Simulation summary

DD-RSH-CAM gives Cr on Sb's site in stibnite Sb2S3 (Pnma) (on the 4c site with 5 S neighbours at a mean 2.70 Å) a nearest-neighbour Cr–S distance, charge state -3 of 2.51 angstrom and an off-centre displacement of the Cr atom at charge -3 of 0.21 angstrom.